Simulation summary

formula	symmetry	case	experiment	method	remark	result
CsAuZrF6	C2	-	-	PET-MAD-S 1.6 (machine-learned potential)	-	lowest zone-centre optic mode frequency (negative when imaginary) -159.0 1/cm
Sc2HfS4	Cmmm	-	-	DFT (PBEsol)	-	lowest zone-centre optic mode frequency (negative when imaginary) 102.8 1/cm
Ag2HgPbSe2Te2	Fmm2	-	-	DFT (PBEsol)	-	formation energy per atom -0.1 eV per atom
RbTaOI2Br2	C2	-	-	rVV10	-	electron effective mass 1.03 m_e
rhodium monoboride	Immm	-	-	PBEsol+DMFT	-	maximum dynamically screened moment of a d shell in the paramagnetic state 0.051 μB; largest equal-time local magnetic moment of any d shell 1.278 μB; quasiparticle mass enhancement 1.081
TaTiW8	P-1	-	-	OFR2	-	density of states N(E) averaged over approximately EF ± 0.4 eV 0.509 states/eV per atom
B2NP	I-42d	+2% uniaxial strain along [100]	-	r2SCAN meta-GGA	-	lowest zone-centre optic mode frequency (negative when imaginary) 407.2 1/cm; mean phonon thermal conductivity κph at a temperature of 300 K 161.2 W/(m·K); lattice thermal conductivity perpendicular to the c axis at 300 K 165.3 W/(m·K); lattice thermal conductivity in the c direction at 300 K 153.0 W/(m·K); isotopically pure lattice thermal conductivity κ_pure at 300 K, averaged over x, y and z 173.2 W/(m·K)
Sc2S3	C2/m	-	-	PET-OMAD-S (machine-learned potential)	-	mean atomic volume 20 A^3/atom
Lu2CuAu	Fm-3m	-	-	r2SCAN+SOC	-	density of states N(E) averaged over approximately EF ± 0.2 eV 0.462 states/eV per atom
Zr4Nb3	I4/mmm	on the lattice of Ta4Nb3	-	DFT (PBEsol)	-	density of states N(E) averaged over approximately EF ± 0.2 eV 1.616 states/eV per atom
Cu3Au-type ScIr3	-	-	-	DFT (PBEsol)	without LO-TO splitting	highest optical phonon frequency at Γ 267 1/cm
PbMg4Se5	Imm2	-	-	GLLB-SC	doubtful	directional harmonic mean hole mass ⟨1/mh*⟩⁻¹ 2.490 m_e
Ti2Nb2N3	C2/m	-	-	SOGGA	-	mean atomic volume 11 A^3/atom
4H-silicon carbide	-	pressurized to 15 GPa	SiC (4H, P63mc) at ambient pressure: band gap 3.23 eV (300 K)	HSE06 hybrid DFT	-	calculated VBM–CBM gap 3.2 eV
Cd2MgS3	Imm2	-	-	DFT (PBEsol)	-	formation energy per atom -0.9 eV per atom
SrLaAgAl	F-43m	at the lattice parameters of SrLaAgSn	-	WC	-	calculated VBM–CBM gap 0.0 eV